Crystal & System & Theory & Length of the newly formed Sb-Ge bond in the product [Å] & Length of the newly formed Cl-Ge bond in the product [Å] \\
\hline
clean germanium (111) surface with a 2×2 array of adatoms & reaction SbCl3(g) → SbCl2* + Cl* (dissociative adsorption; SbCl2 goes to the Ge rest atom and Cl to the Ge adatom) at an adatom and the nearest rest atom (bare Ge and bare Ge), 1.66 nm² supercell & r2SCAN+rVV10 & 2.67 & 2.20 \\